Calculated properties

compound & case & theory & remark & result \\
\hline
silanol-terminated SiO2 (α-cristobalite, (101) face) with 4.9 single ≡Si–OH sites per nm² & C atom (in C6H14O3V; bonded to 3 H and C; one of 4 alike) of the adsorbed product of the step O-H* + VO(OiPr)3 → O-VO(OiPr)2* + iPrOH, surface concentration Γ = 0.61 nm⁻² & PBEsol ΔSCF on r2SCAN+rVV10 geometries & not checked against measurements; the product may have lower forms & core-level C 1s binding-energy shift (relative to C bonded to 3 H and C in gaseous VO(OiPr)3) 0.18 eV \\
clean (-111) face of HfO2 in the monoclinic phase & C atom (in C5H7O2; bonded to O and 2 C; one of 2 alike) of reacted acetylacetone (enol) (split into C5H7O2 (on Hf) and H (on O)), surface concentration Γ = 0.76 nm⁻² & r2SCAN ΔSCF on r2SCAN+rVV10 geometries & not checked against measurements; other products may be lower; less sure, as electrons probably drifted into a level that the hole pulls down & core-level C 1s binding-energy shift (relative to C bonded to O and 2 C in gaseous Hacac, 1.31, 1.38 and 1.49 Å from its heavy neighbours) -0.54 eV; final-state (screening) part of the C 1s shift (relative to C bonded to O and 2 C in gaseous Hacac, 1.31, 1.38 and 1.49 Å from its heavy neighbours) -1.31 eV \\
pristine Ru(0001) & C atom (in C9H9O3Ru; bonded to 2 H and C, and to Ru of the surface) of the adsorbed product of the step Ru(dmbd)(CO)3 → C9H9O3Ru* + H* (Ru(dmbd)(CO)3 dissociates at a C-H bond of one of the diene's methyls; dmbd = 2,3-dimethylbutadiene), surface concentration Γ = 0.99 nm⁻² & r2SCAN ΔSCF on r2SCAN+rVV10 geometries & not checked against measurements; the product may have lower forms & core-level C 1s binding-energy shift (relative to C bonded to 2 H, C and Ru in gaseous Ru(dmbd)(CO)3, after adding the adsorbate-free surface's work function) -1.22 eV; initial-state part of the C 1s shift (relative to C bonded to 2 H, C and Ru in gaseous Ru(dmbd)(CO)3, after adding the adsorbate-free surface's work function) 0.88 eV; final-state (screening) part of the C 1s shift (relative to C bonded to 2 H, C and Ru in gaseous Ru(dmbd)(CO)3, after adding the adsorbate-free surface's work function) -2.10 eV \\
clean α-Al2O3(0001) & C atom (bonded to 3 H and C; C-C 1.49 Å) of intact adsorbed acetone, surface concentration Γ = 0.73 nm⁻² & r2SCAN ΔSCF on r2SCAN+rVV10 geometries & not checked against measurements; less sure, as electrons probably drifted into a level that the hole pulls down & core-level C 1s binding-energy shift (relative to C bonded to 3 H and C in gaseous acetone) 0.62 eV; final-state (screening) part of the C 1s shift (relative to C bonded to 3 H and C in gaseous acetone) -0.84 eV \\